DFT results

formula; space group; case; functional; result
cubic Cs2SnI6; Fm-3m; -1% (001) biaxial strain; DFT (r2SCAN); "strain-induced change in total energy 0.496 meV/atom; avg. in-plane stress (+ = tension) -0.158 GPa"
MoW3S2Se6; -; free-standing 2D crystal, under an in-plane biaxial strain of +1.5%; DFT-PBE; "strain-induced change in total energy 6.007 meV/atom; mean normal membrane stress (tension positive) 2.075 N/m"
rhombohedral Al2PAs; R3m; -1% (0001) biaxial strain; r²SCAN+D3(BJ); "strain-induced change in total energy 2.616 meV/atom; avg. in-plane stress (+ = tension) -1.963 GPa"
hexagonal LuAuGe; P63mc; under uniaxial strain of +1% in the [0001] direction; DFT-PBEsol; "strain-induced change in total energy 0.904 meV/atom; σ_uniaxial (tensile > 0) 1.402 GPa"